Simulation summary

[r2SCAN+rVV10] hydroxylated α-Al2O3(0001) surface with 15.3 bridging OH groups per nm², loss peak (mostly the O-H stretch of weakly hydrogen-bonded OH bonded to two Al) in the infrared difference spectrum (after less before, reacting groups only, field normal to the surface, 20 cm-1 line width) of the step O-SiMe3* + TiCl4 → O-TiCl3* + SiMe3Cl (earlier: SiMe3(NMe2) binds at O-H and loses NMe2 as HNMe2), 1.4 nm² cell (remark: not checked against measurements; the product may have lower forms): integrated IR intensity of a single line as high as the loss peak, per cell = 58 km/mol
[r2SCAN+rVV10] C2H4 adsorbate on a bare hexagonal La2O3(0001) slab, coverage 0.83 per nm², intact: shortest bond length between an C atom of the adsorbate and an La atom of the surface = 3.23 Å, largest adsorption-induced change in C-C bond length = 0.004 Å, largest C-H bond length change, adsorbed minus free molecule = 0.002 Å
[ωB97X-D3(BJ)] transition state of the gas-phase protolysis TaH2Cp2F + HF → TaHCp2F2 + H2, singlet path: modulus of the imaginary frequency ω‡ = 608 cm^-1, d(Ta–H) of the additional bond between the reactants = 2.11 Å, Mayer bond order of the additional Ta–H bond between the two reactants = 0.16, overall charge on the first reactant's atoms by Hirshfeld (stockholder) partitioning = 0.21 e
[HISS] interstitial H near the interface of nitrided SiO2 on Si(110), 0.5 Å into the amorphous SiO2 from interface 1, bonded to 1 N at charge +1, bonded to 1 Si at charge -1 (remark: one site in one model; one charge is only metastable; the H stays a proton, with its electrons on the stack's own atoms; the same calculation in HSE06 missed its lab check): Fermi energy relative to the Si VBM at which charge states +1 and 0 are equally stable = 1.82 eV
[TASK] oxygen vacancy with added NH near the interface of amorphous Al2O3 on β-Ga2O3(-201), 1.1 Å into the β-Ga2O3 from interface 1 (remark: one site in one model; a metastable level in HSE06; the passivant doesn't stay bonded at the defect; includes a wider rearrangement of the stack; the same calculation in HSE06 missed its lab check): (+2/+1) charge-state transition level above the valence-band edge of β-Ga2O3 = 0.66 eV, (+1/0) charge-state transition level above the valence-band edge of β-Ga2O3 = 0.48 eV
[optB86b-vdW on r2SCAN geometries] Ni2Al3 in P-3m1, Ti migration by the vacancy mechanism, on Al's site, paired with a vacancy of Al (remark: the same calculation in r2SCAN missed its lab check; an upper bound): Q at fixed vacancy concentration = 0.54 eV
[LDA] bilayer of GaSe-type GaInS2 (S-Ga-In-S from the bottom) on ZrS2 midway between AbC AccA and AbC BaaB stacking, sites lettered from the bottom, anions in capitals, strained to a common lattice (remark: not checked against measurements): energy relative to AbC AccA stacking = 21.93 meV per unit cell, interlayer gap Δz between the interfacial atomic planes = 3.013 Å, potential step (top vacuum minus bottom vacuum) = -359.3 mV
[r²SCAN] Co in Fm-3m, no. 225, Ti-O pair (Ti on Co's site and interstitial O), 108-site supercell, 3.96 Å apart, sharing 1 host neighbour, O beside 6 Co, antiparallel moments: change in relaxation volume upon pair formation = 0.0 Å³, maximum host-atom displacement = 0.18 Å, partial charge on titanium from Bader analysis = 1.32 e, shortest titanium-cobalt distance = 2.44 Å, off-center displacement of Ti = 0.03 Å, partial charge on oxygen from Bader analysis = -1.16 e
[RPBE//rev-vdW-DF2] atomic I adsorbed on Si-terminated CoSi2(111) precovered with 1.3 iPr-amd per nm², 1.49 nm² cell, iPr-amd: N,N'-diisopropylacetamidinate (remark: the same calculation in rev-vdW-DF2 missed its lab check on clean surfaces; the clean surface's cell may differ in width): ΔE_ads relative to the clean surface (positive = weaker adsorption) = 0.19 eV
[HSE06 on r2SCAN geometries] In-Zn-O in the amorphous phase (In:Zn at. ratio 1:5), O atom (bonded to 4 Zn at 1.99 to 2.03 Å), defect-free, quenched sample 3 (remark: such values missed their lab check; a learned potential made the glass): C_Q (e²qQ/h) of ¹⁷O = 2.48 MHz
[HSE06] H interstitial near the interfaces of a ZrO2/SiO2/Si(001) gate stack, 0.3 Å into the amorphous SiO2 from interface 4, the lower (001) face of Si against SiO2, bonded to 1 O at charge +1, bonded to 1 Si at charge -1 (remark: one site in one model; its depth differs with its charge; this method missed its lab check): Fermi energy relative to the Si VBM at which charge states +1 and -1 are equally stable = 0.52 eV, energy from the +1/-1 defect level up to the conduction band minimum of silicon = 0.60 eV, E_t − E_v (+1/-1), a-ZrO2 = 3.82 eV, trap depth below the conduction band of amorphous ZrO2, +1/-1 transition = 1.24 eV, E_t − E_v (+1/-1), a-SiO2 = 4.29 eV, trap depth below the conduction band of amorphous SiO2, +1/-1 transition = 3.18 eV
[rev-vdW-DF2] dissociation of adsorbed Si3H8 into adsorbed SiH3SiH2SiH2 and H on the F-covered, Si-terminated NbSi2(10-12) surface (16.3 F nm⁻²), 1.53 nm² cell (remark: this method missed its lab check on clean surfaces' barriers; the surface itself rearranges; the layer rearranges into a lower form than its reference; it may split as it lands; the layer has a lower arrangement that the search missed; the barrier may be far too high, as the path may not begin at the reactant's lowest pose; counts from the reactant's rearranged layer; the top may be too high, as its layer is in a higher form than the reactant's; may include a further rebuilding of the surface): E_TS − E_IS, with the adsorbed reactant as initial state = 2.17 eV
[r2SCAN-D4/SMD//B3LYP-D4] wet-etch hydrolysis of the Si-O bond of Si(C6H5)(OH)2-OSiH3 by water with H3PO4 as helper (cluster stand-in for a low-k film or silane monolayer), 3 further explicit waters, etchant at 1 mol/L, associative path (remark: this method missed its lab check; in ωB97M-V/SMD it lies below a neighboring minimum, so is no barrier from that side): relative Gibbs energy of TS2 (2 H transfers, 25 °C, separated reactants = 0) = 68.7 kJ mol⁻¹, G(TS3, Si-O breaking + H transfer) − G(separated reactants) at 25 °C = 68.0 kJ mol⁻¹
[B2GP-PLYP-D3(BJ)//ωB97X-D3(BJ)] gas-phase dissociation PdH(hfac) → PdH + hfac, hfac: hexafluoroacetylacetonato (remark: not checked against measurements): bond dissociation energy (BDE) at 0 K = 3.06 eV
[optB88-vdW//rev-vdW-DF2] SiH2I2* → SiH2I* + I* on Br-precovered, Si-terminated tetragonal MoSi2(112) (6.5 Br/nm²), 1.24 nm² cell (remark: the same calculation in rev-vdW-DF2 missed its lab check on clean surfaces' barriers; the layer has a lower arrangement that the search missed; the barrier may be too high, as the path starts above the reactants' lowest state; the surface itself rearranges; the layer rearranges into a higher form than its reference, and a lower one may exist): apparent activation energy relative to the gas-phase reactant = 1.60 eV
[HSE06] rock-salt MgO, substitutional C on the O site (C_O), net spin 1 μB at charge +5 and 0 μB at charge +4 (remark: it has rearranged away from the named sites; one charge is never the lowest (negative U); an unsure charge correction; such energies were too low in their lab check): E_em for electron capture at q = +5 (vertical, if radiative) = 4.75 eV, vertical valence-band-to-defect transition energy, initial charge +5 = 1.79 eV